| compound | space group | case | method | remark | result |
|---|---|---|---|---|---|
| orthorhombic Ba1 O4 Ra3 | Cmmm, No. 65 | - | DFT-PBEsol | doubtful | me* 0.49 m_0 |
| CsRbAl2S4 | C2 | - | DFT-r2SCAN | - | enthalpy of formation -1.55 eV/atom |
| tetragonal Mg1 O4 Te1 | I-4, No. 82 | at the lattice parameters of MgSeO4 | HSE06+BSE | - | EB of the lowest-lying direct exciton 2.694 eV; lowest dipole-allowed exciton energy 3.304 eV |
| trigonal C3 N3 Ta2 V4 | P3m1, No. 156 | - | DFT-r2SCAN | - | mean atomic volume 9.5 A^3/atom |
| ZnCd3SeS2Te | Cm | - | Stillinger-Weber (force field) | - | shear modulus (VRH average) 31.75 GPa; Hill-averaged Young's modulus 81.10 GPa; maximum phonon frequency at Γ (simulation cell) 403.1 cm^-1; enthalpy of mixing ΔH_mix from the Cm end members Zn4SeS2Te and Cd4SeS2Te 16.73 meV/atom; Poisson's ratio νH in the Hill approximation 0.277; longitudinal wave speed cL in a polycrystal 4.399 km/s |
| tetragonal As1 Cr1 O1 Si1 | P4/nmm, No. 129 | - | PBEsol+SOC | - | computed electronic band gap 0.00 eV |
| orthorhombic Ag1 Al4 Cu1 Ir2 | C222, No. 21 | - | DFT-PBEsol | - | enthalpy of formation -0.60 eV/atom |
| hexagonal In1 Mn1 | P6/mmm, No. 191 | -2% [11-20] uniaxial strain | PBEsol+SOC | - | N(E) within ~0.2 eV of EF 1.167 states/eV per atom; largest local spin magnetic moment μ_spin 3.141 μB; largest magnitude of the atomic orbital moment μL 0.010 μB |
| tetragonal Ca2 Y1 Zn3 | P4/mmm, No. 123 | - | DFT-PBEsol | - | (ρλ)_c 14.91 10⁻¹⁶ Ω m²; Poisson's ratio νH in the Hill approximation 0.254; longitudinal wave speed cL in a polycrystal 4.252 km/s; vt (polycrystal) 2.442 km/s; θD from the mean sound velocity 284.3 K |
| rhombohedral Ca1 Cd2 Te4 Zn1 | R3m, No. 160 | - | DFT-PBEsol | - | enthalpy of formation -0.58 eV/atom |
| monoclinic La3 O12 Ta2 Y2 | Cm, No. 8 | - | DFT-r2SCAN | - | mean atomic volume 14.7 A^3/atom |
| cubic Rh1 W3 | Pm-3n, No. 223 | - | DFT-HSE06 | - | mean atomic volume 15.3 A^3/atom |